DFT results

Crystal & Method & Remark & Result \\
\hline
aluminum(110)/Pt3Te4(0001) & r²SCAN+rVV10 & - & interface separation energy 0.884 J/m2; shortest distance across the interface 2.69 Å; contact potential difference Φ(Al) − Φ(Pt3Te4) -0.617 eV \\
RbSmO2(10-14)/germanium(111), coincidence cell 2 & r²SCAN+rVV10 & - & interface separation energy 0.929 J/m2; shortest distance across the interface 1.84 Å; interface dipole -2.63 eV \\
Fm-3m KI(100) on C2/c BiVO4(010) & r²SCAN+rVV10 & - & interface separation energy 0.519 J/m2; shortest distance across the interface 2.77 Å; interface dipole -1.03 eV \\
bismuth niobate (110)/boron arsenide (110) & r²SCAN+rVV10 & - & interface separation energy 1.90 J/m2; shortest distance across the interface 1.41 Å; interface dipole -1.06 eV \\
Ti2AlN(0001)/aluminum(100), coincidence cell 4 & r²SCAN+rVV10 & - & interface separation energy 4.06 J/m2; shortest distance across the interface 2.71 Å; contact potential difference Φ(Ti2AlN) − Φ(Al) 0.553 eV \\
aluminum fluoride (11−20) with a scandium trialuminide (111) overlayer & r²SCAN+rVV10 & this method failed a lab check: a work of adhesion's change between two substrates & work of interfacial separation per unit area 0.380 J/m2; min(W_sep, 2γ_metal) 0.382 J/m2; contact angle θ 138 degrees \\
bismuth selenide (0001)/KDyS2(10-11), coincidence cell 2 & r²SCAN+rVV10 & - & interface separation energy 0.219 J/m2; shortest distance across the interface 3.13 Å; interface dipole 0.674 eV \\
titanium cobalt antimonide (100)/iridium triarsenide (100), coincidence cell 2 & r²SCAN+rVV10 & - & interface separation energy 2.21 J/m2; shortest distance across the interface 2.37 Å; interface dipole -1.26 eV \\